cadmium selenide CdSe [Fm3̄m, #225], ε_biax = +2% in the (001) plane, all other strains zero by PBEsol → mean density of states in a window of roughly ±0.2 eV centred on EF 0.317 states/eV per atom, average band velocity magnitude at EF 4.025 10⁵ m/s, energy difference ΔE with respect to the unstrained lattice 8.599 meV/atom, ⟨σ∥⟩ (tension positive) 2.926 GPa
AgNiCu₂ intermetallic [Pmm2, #25] by r2SCAN+rVV10 → mean density of states in a window of roughly ±0.2 eV centred on EF 0.429 states/eV per atom, average band velocity magnitude at EF 5.433 10⁵ m/s
hafnium zirconium nitride HfZrN₂ [Pmma, #51] by PBEsol → mean density of states in a window of roughly ±0.2 eV centred on EF 0.265 states/eV per atom, isotropic shear modulus μ (Hill approximation) 164.4 GPa, Hill-averaged Young's modulus 410.5 GPa, Voigt-Reuss-Hill Poisson ratio ν_VRH 0.248, isotropic aggregate VP 6.789 km/s, S-wave velocity of the polycrystalline material 3.928 km/s
tungsten manganese silicide WMn₂Si [Fm3̄m, #225] by r2SCAN → mean density of states in a window of roughly ±0.2 eV centred on EF 0.326 states/eV per atom, average band velocity magnitude at EF 2.180 10⁵ m/s, isotropic shear modulus μ (Hill approximation) 157.5 GPa, Hill-averaged Young's modulus 402.2 GPa, elastic stiffness constant C11 507.9 GPa, elastic stiffness constant C12 196.9 GPa
BaMgPd₂Zn₂ intermetallic [P3̄m1, #164], (112̄0) biaxial strain, ε = +1% by WC → mean density of states in a window of roughly ±0.2 eV centred on EF 0.404 states/eV per atom, energy difference ΔE with respect to the unstrained lattice 1.060 meV/atom, ⟨σ∥⟩ (tension positive) 0.757 GPa
NiGa2Al6 [P-62m] by LDA → mean density of states in a window of roughly ±0.2 eV centred on EF 0.225 states/eV per atom
ZrVPb [I4/mmm] by SOGGA11 → mean density of states in a window of roughly ±0.2 eV centred on EF 0.742 states/eV per atom
Cu3AsS4 [P-43m], +2.4% biaxial strain in the (001) plane by r2SCAN → mean density of states in a window of roughly ±0.2 eV centred on EF 0.304 states/eV per atom, energy difference ΔE with respect to the unstrained lattice 5.663 meV/atom, ⟨σ∥⟩ (tension positive) 1.988 GPa
SrCaSi4 [I-4m2] by HSE06 → mean density of states in a window of roughly ±0.2 eV centred on EF 0.246 states/eV per atom
MnLi₅ intermetallic [Cmmm, #65], at the lattice parameters of MnPt₅ by r2SCAN+rVV10 → mean density of states in a window of roughly ±0.2 eV centred on EF 0.477 states/eV per atom, spin polarisation near the Fermi level -24.08 %, largest single-site spin moment (m_max) 4.391 μB
IrRhAgGa intermetallic [F4̄3m, #216], at the lattice parameters of IrRhZnGa by MS2 → mean density of states in a window of roughly ±0.2 eV centred on EF 0.881 states/eV per atom, average band velocity magnitude at EF 3.994 10⁵ m/s
barium aluminum oxide Ba₃AlO [Pm3̄m, #221] by HSE06 → mean density of states in a window of roughly ±0.2 eV centred on EF 0.816 states/eV per atom